Task: estimate the r²SCAN result for a tungsten atom occupying an aluminum lattice site in wurtzite AlN (P6₃mc, hexagonal) (charge state +2, 1 unpaired electron) (remark: the force constants are rough).
Answer: W–N bond-stretching force constant (2 nearest N neighbours) 16.8 eV/Å², k_stretch(W–N) for the 3rd nearest N 18.1 eV/Å² and spring constant along the line from tungsten to the 4th closest nitrogen atom 14.9 eV/Å²